Calculated properties

a-Al2O3 slab with 7.2 surface OH per nm², reaction O-H* + Hf(OtBu)4 → O-Hf(OtBu)3* + tBuOH (Hf(OtBu)4 = tetrakis(tert-butoxo)hafnium), 2.22 nm² surface unit cell
functional: HSE06-D3(BJ)//r2SCAN+rVV10
remark: r2SCAN+rVV10 missed its lab check on barriers; an approximate top, which may be no true saddle; one patch of a glass that a learned potential made; other bonds change too; the slab has a lower form
transition-state energy (relative to the separated reactants): -1.95 eV

elementary step MoF6* + B* → MoF5* + BF* on Mo(111)
functional: rev-vdW-DF2
remark: this method puts whole depositions too far uphill
reaction energy (each species adsorbed separately): -2.24 eV

Er-doped, O-deficient tetragonal HfO2 (P42/nmc) with Er on 6.25% of cation sites and compensating vacancies on 1.56% of O sites, in-plane lattice fixed to the polar phase's (111) plane at 0% biaxial strain, most stable orientation of this phase, one Hf30Er2O63 special quasirandom structure
functional: r2SCAN+rVV10
remark: not checked against measurements; the tetragonal cell is distorted, and is tetragonal only on average
shortest edge of the pseudocubic cell: 5.076 Å
middle edge of the pseudocubic cell: 5.088 Å
longest edge of the pseudocubic cell: 5.158 Å

Ru(0001) (clean surface), ordered monolayer of the sulfonic acid C18H38O3S (R-SO3H → RSO3* + ½ H2, R = octadecyl)
functional: BEEF-vdW on rev-vdW-DF2 geometries
remark: not checked against measurements; a small difference, which magnifies errors
reaction energy per added molecule (on going from 3.17 to 3.97 per nm², negative if favourable): -3.2 eV
reaction energy per added molecule (on going from 3.97 to 4.54 per nm², negative if favourable): -1.1 eV